Task: estimate the HSE06 on r2SCAN geometries result for Si3Ge (P-4m2) with a substitutional Mg concentration of 7.5×10²⁰/cm³ (2.08% of Si lattice sites) (ordered (non-random) alloy, ordered array of neutral dopants, site adjacent to 2 Si and 2 Ge atoms, undoped-host r2SCAN cell, site point group C2v, SOC off) (remark: not checked against measurements).
Answer: computed band gap of the undoped host 0.908 eV

Task: estimate the LAK on r2SCAN geometries result for Ge (Fd-3m) with Cd on 0.781% of the Ge sites (3.4×10²⁰ cm⁻³) (periodic array of neutral dopants, at the undoped r2SCAN lattice, no spin-orbit coupling, conduction band edge taken at L) (remark: not checked against measurements).
Answer: computed band gap of the undoped host 0.754 eV

Q: What does r²SCAN give for I_S-doped wurtzite CdS (P63mc, 2.78% of S sites, 5.5×10²⁰ cm⁻³) (periodically arranged neutral impurities, cell dimensions from r2SCAN+rVV10 for the undoped crystal, no spin-orbit interaction) (remark: not checked against measurements)?
A: The computed band gap of the undoped host is 1.659 eV.

Task: estimate the LAK on r2SCAN geometries result for ZnO (P63mc) with Bi on 1.39% of the Zn sites (5.9×10²⁰ cm⁻³) (periodic array of neutral dopants, at the undoped r2SCAN lattice, no spin-orbit coupling) (remark: not checked against measurements).
Answer: computed band gap of the undoped host 1.463 eV